1. C13H16N4O4S (P-1, no. 2): r2SCAN + spin-orbit coupling valence spin splitting 0.00 meV, valence spin splitting coefficient α 0.00 eV Å, conduction spin splitting 0.00 meV, conduction spin splitting coefficient α 0.00 eV Å